Q: What does r²SCAN+rVV10 give for NaLi4I5 in I4/mmm, No. 139?
A: The nearest neighbours (Li–I) is 2.93 Å and the nearest neighbours (Na–I) is 3.04 Å.

Q: What does DFT (r2SCAN) give for Cu2CdO3 in Pmmn, No. 59?
A: The nearest neighbours (Cu–O) is 1.90 Å and the nearest neighbours (Cd–O) is 2.18 Å.

Task: estimate the DFT (r2SCAN) result for Ti10Sb7 in P-31m, No. 162.
Answer: nearest neighbours (Ti–Sb) 2.67 Å and nearest neighbours (Ti–Ti) 2.77 Å

Q: What does r²SCAN+rVV10 give for GeIrS3 in P21/m, No. 11?
A: The nearest neighbours (Ge–S) is 2.32 Å and the nearest neighbours (Ir–S) is 2.37 Å.

Task: estimate the r²SCAN+U+rVV10 result for CaFe2I8 in C2/m, No. 12.
Answer: nearest neighbours (Fe–I) 2.51 Å and nearest neighbours (Ca–I) 3.11 Å

Q: What does r²SCAN+rVV10 give for C6H14ClNO5 in P21, No. 4?
A: The nearest neighbours (H–O) is 0.98 Å, the nearest neighbours (H–N) is 1.03 Å, the nearest neighbours (C–H) is 1.09 Å, the nearest neighbours (C–O) is 1.39 Å and the nearest neighbours (H–Cl) is 2.14 Å.

Q: What does DFT (r2SCAN) give for YAu2Zn3 in C2/m?
A: The nearest neighbours (Zn–Zn) is 2.53 Å, the nearest neighbours (Au–Zn) is 2.59 Å and the nearest neighbours (Y–Au) is 3.00 Å.

Task: estimate the r²SCAN+U result for Li2CuRuF8 in Cmmm, No. 65.
Answer: nearest neighbours (Cu–F) 1.85 Å, nearest neighbours (Ru–F) 1.87 Å and nearest neighbours (Li–F) 1.93 Å

Task: estimate the DFT (r2SCAN) result for Ba4Pd3Si in Pmm2, No. 25.
Answer: nearest neighbours (Pd–Si) 2.49 Å, nearest neighbours (Pd–Pd) 2.79 Å, nearest neighbours (Ba–Pd) 3.13 Å and nearest neighbours (Ba–Si) 3.20 Å

Task: estimate the DFT (r2SCAN) result for Ni4RuGa5 in P4/mmm.
Answer: nearest neighbours (Ni–Ga) 2.50 Å and nearest neighbours (Ru–Ga) 2.56 Å

Q: What does DFT (r2SCAN) give for CaAu4Zn2Ga in R-3m, No. 166?
A: The nearest neighbours (Au–Zn) is 2.59 Å, the nearest neighbours (Au–Ga) is 2.65 Å and the nearest neighbours (Ca–Au) is 3.11 Å.

Task: estimate the DFT (r2SCAN) result for Ba2Ag6InAl in C2/m.
Answer: nearest neighbours (Ag–Al) 2.59 Å, nearest neighbours (Ag–In) 2.77 Å and nearest neighbours (Ba–Ag) 3.48 Å

Q: What does DFT (r2SCAN) give for Ba14SrMg in Amm2, No. 38?
A: The nearest neighbours (Ba–Mg) is 4.10 Å, the nearest neighbours (Ba–Sr) is 4.20 Å and the nearest neighbours (Ba–Ba) is 4.26 Å.

Task: estimate the DFT (r2SCAN) result for Ti7Ni6 in R-3m, No. 166.
Answer: nearest neighbours (Ni–Ni) 2.38 Å and nearest neighbours (Ti–Ni) 2.46 Å

Q: What does DFT (r2SCAN) give for CrAl10 in Fd-3m, No. 227?
A: The nearest neighbours (Cr–Al) is 2.53 Å and the nearest neighbours (Al–Al) is 2.65 Å.

Task: estimate the DFT (r2SCAN) result for Sr8Mg2Ag in C2/m, No. 12.
Answer: nearest neighbours (Sr–Ag) 3.27 Å and nearest neighbours (Sr–Mg) 3.56 Å